Calculated properties

1. Na₂HfF₆ (sodium hafnium fluoride) [P3̄1m, #162]: DFT-PBEsol net magnetic moment 0.00 μB per atom
2. (SCl₂)(Br₂) [Pmmn, #59]: r2SCAN+rVV10 net magnetic moment 0.00 μB per atom
3. Mg2RhPd [Fm-3m]: DFT-PBEsol net magnetic moment 0.00 μB per atom
4. NaVO3 [Cm]: DFT-r2SCAN net magnetic moment 0.00 μB per atom
5. ZrNb3 [P4/nmm]: DFT-r2SCAN net magnetic moment 0.00 μB per atom
6. GaGeS₃ [R3̄, #148]: r2SCAN+rVV10 net magnetic moment 0.00 μB per atom
7. CuAl₂O₄ (copper aluminum oxide) [P1̄, #2]: DFT-r2SCAN net magnetic moment 0.00 μB per atom
8. Ge19Sb4I4 [P-43n]: r2SCAN+rVV10 net magnetic moment 0.00 μB per atom
9. ZnAlSbSe [Cc]: DFT-HSE06 net magnetic moment 0.00 μB per atom
10. Cs₂InBrF₄ [P4/mmm, #123]: r2SCAN+rVV10 net magnetic moment 0.00 μB per atom
11. Cs₄K₂(O₂)₃ [Immm, #71]: DFT-r2SCAN net magnetic moment 0.00 μB per atom
12. In₂TiOF₄ [Pnma, #62]: r2SCAN+rVV10 net magnetic moment 0.00 μB per atom